Computed values

Task: estimate the PBE+U result for KNbV2O8 [R-3].
Answer: net magnetic moment 0.00 μB per atom

Task: estimate the PBE result for Nb3Cr2In4 [P63/mcm].
Answer: net magnetic moment 0.00 μB per atom